Simulation summary

1. InBiS, Se substitutional on S in a sheet, sublattice concentration 1/12: HISS ionization potential 5.33 eV
2. SrHN (#63), (001) surface plane, 13.6 Å thick layer: DFT-PBEsol ionization potential 2.65 eV
3. magnesium hexafluorostannate (#148), (11-20) surface plane, 5.3 Å thick layer: HSE12 (remark: doubtful: the cells may differ in a second way, such as a distortion that only some of them made, so their differences needn't come from the stated change) ionization potential 12.04 eV
4. HfSSe (#8), freestanding sheet, N = 2 layers: DFT (LDA) ionization potential 5.97 eV
5. RbLiRhF6 (#149), (11-20) surface plane, 5.3 Å thick layer: DFT (r2SCAN) ionization potential 7.31 eV
6. BaCuPS4 (#82), (100) surface plane, 10.1 Å thick layer: HISS ionization potential 6.19 eV
7. Y2ScIn3Se6 (#12), (010) surface plane, 18.0 Å thick layer: hybrid DFT (HSE06) ionization potential 3.95 eV
8. Hf2SSe3, freestanding sheet: hybrid DFT (HSE06) ionization potential 6.28 eV
9. hexagonal lanthana, (10-11) surface plane, 8.9 Å thick layer: DFT-PBEsol ionization potential 2.36 eV
10. ZrTiSe4, sheet: DFT (r2SCAN) ionization potential 5.68 eV
11. FrPbBi (#44), (100) surface plane, 10.3 Å thick layer: DFT (r2SCAN) ionization potential 3.23 eV
12. MgBe2P2 (#164), (11-20) surface plane, 9.1 Å thick layer: DFT (r2SCAN) ionization potential 4.99 eV
13. Sn2PtSe6 (P-31m), sheet, 2 layers: vdW-DF2 ionization potential 6.22 eV
14. BeGeSb2 (I-42d), (110) surface, 10.3 Å film: hybrid DFT (HSE06) ionization potential 4.96 eV
15. Sr2ScO3F (#129), (100) surface plane, 6.0 Å thick layer: r2SCAN+D3(BJ)-ATM ionization potential 4.10 eV
16. Sr2SbBr (#141), (101) surface plane, 11.6 Å thick layer: r2SCAN+D4+SOC ionization potential 2.99 eV
17. MgCdS2 (P-4m2), (100) surface, 6.1 Å film: DFT (r2SCAN) ionization potential 6.15 eV
18. In2Ga2P3As (#156), (11-20) surface plane, 6.0 Å thick layer: DFT-PBEsol ionization potential 5.43 eV
19. TiS2I2, freestanding sheet: DFT (r2SCAN) ionization potential 6.12 eV
20. SbSeCl (#12), freestanding sheet, 1L: HISS ionization potential 6.74 eV
21. SrHfP2 (R3m), (11-20) surface, 7.6 Å film: DFT (LDA) ionization potential 3.44 eV
22. SrCaTe4 (#125), (100) surface plane, 3.4 Å thick layer: sX-LDA ionization potential 5.11 eV
23. SrBeAsH (#156), (11-20) surface plane, 4.0 Å thick layer: DFT-PBEsol ionization potential 4.23 eV
24. LaMnSbO6 (P312), (11-20) surface, 10.2 Å film: DFT (r2SCAN) ionization potential 6.35 eV